{"formula": "the transition state of the gas-phase ligand exchange Ru(CH3)Cp(CO)2 + SiH2Cl2 → RuCpCl(CO)2 + SiH2ClCH3", "case": "singlet path", "xc": "ωB97X-D3(BJ)", "r(Ru–C) for the bond being broken [Å]": 2.83, "Mayer bond order (MBO) of the Ru–C bond being broken": 0.17, "r(Si–Cl) for the bond being broken [Å]": 2.67, "Mayer bond order (MBO) of the Si–Cl bond being broken": 0.39, "incipient Ru–Cl bond distance [Å]": 3.11, "Mayer's bond order for the nascent ruthenium-chlorine bond": 0.27}
{"formula": "amorphous ternary In-Sn-O oxide, In:Sn = 5:1 by atom count", "xc": "HSE06", "remark": "a learned potential made the glass; not checked against measurements; this method's gaps are too narrow, to judge by measurements on In-Ga-Zn oxides; larger cells give narrower gaps", "theoretical E_g including tail states [eV]": 1.90}
{"formula": "Si(100)-(2×1), with one H on each dimer atom", "case": "etch step (*Si)2(*SiH)Si(OH) + H2O(g) + H2O(g) → (*Si)2Si(OH)2 + *SiH2 + H2O(g) (H2O breaking the Si-Si dimer bond, with a second H2O as the proton's relay), 1.18 nm² cell", "xc": "ωB97M-V//r²SCAN+rVV10", "remark": "not checked against measurements", "total binding energy of the two co-adsorbed molecules before reaction (negative if bound) [eV]": -0.83, "ΔE (separated reactants → separated products) [eV]": -1.16, "energy of reaction from the isolated reactants to the adsorbed products, without desorption [eV]": -1.41, "product desorption energy [eV]": 0.25}
{"formula": "(010) 180° DW in polar Pca21-phase ZrO2", "case": "tetragonal mode not reversed, polar layers shifted ½ cell, strain ⊥ P: 0% along a, -3% along b", "xc": "HSE06 on r²SCAN+rVV10 geometries", "remark": "not checked against measurements", "theoretical electronic band gap (of a single domain, on the supercell's k-mesh) [eV]": 5.45, "theoretical electronic band gap (with the walls, on the supercell's k-mesh) [eV]": 5.38, "valence-band edge shift with respect to the single domain [eV]": 0.09, "conduction-band edge shift relative to a single domain [eV]": 0.02}
{"formula": "*CH3CH2CH2 → *CH3CHCH2 + *H on the Al/Sc-terminated Al3Sc(111) facet", "xc": "rev-vdW-DF2", "remark": "this method missed its lab check", "E_TS − E_IS, with the adsorbed reactant as initial state [eV]": 0.75}
{"formula": "clean silicon (001) 2×1 surface with one phosphorus atom in the nearest like top-layer site not bonded to the site", "case": "reaction Si2H6(g) → Si2H5* + H* (dissociative adsorption) at the two atoms of one dimer (bare Si and bare Si), periodic surface cell, 2.36 nm²", "xc": "transition-state theory on rev-vdW-DF2//r²SCAN+rVV10", "remark": "r2SCAN+rVV10 missed its lab check on barriers", "log k (base 10, s⁻¹) referenced to the adsorbed state, T = 800 °C": 10.2, "log k (base 10, s⁻¹) referenced to the adsorbed state, T = 1000 °C": 10.4}
{"formula": "indium gallium oxide (amorphous, 1 In per 1 Ga)", "case": "O atom (bonded to 1 In and 2 Ga at 1.80 to 2.09 Å), defect-free quenched configuration #1", "xc": "HSE06 on r²SCAN geometries", "remark": "such values missed their lab check; a learned potential made the glass", "¹⁷O QCC (C_Q) [MHz]": 3.09}
{"formula": "CF4 + bare siloxane-terminated α-quartz SiO2(0001) system", "case": "associative (non-dissociative) adsorption at 0.70 nm⁻²", "xc": "HSE06-D3//r²SCAN+rVV10", "remark": "not checked against measurements", "adsorption energy (negative if bound) [eV]": -0.16}